First-principles data

compound & symmetry & method & result \\
\hline
Rb2Ce3O6 & C2/m & r2SCAN+U & calculated E_gap 0.0 eV \\
indium sulfide In₆S₇ & P2₁/m, no. 11 & r2SCAN+SOC & spin splitting of the valence band 0.00 meV; valence-band spin-splitting strength α_v 0.00 eV Å; conduction band spin-splitting energy 0.00 meV; spin-splitting coefficient α for conduction electrons 0.00 eV Å \\
rubidium lithium palladium oxide Rb₂Li₁₄Pd₃O₁₄ & Immm, no. 71 & r2SCAN shifted to the HSE06 gap & n_∞ 2.09; ion-clamped dielectric constant 4.35; index of refraction at 589 nm 2.20; long-wavelength Δn 0.067; optical anisotropy Δn (589 nm) 0.078; constringence 11 \\
HgN₂F₂ & C2/m, no. 12 & r2SCAN+rVV10 & conduction-band effective mass along b 0.65 m_e; electron m* at 4° relative to the a axis 0.66 m_e; electron effective mass at 4° from the normal to the ab plane 8.8 m_e \\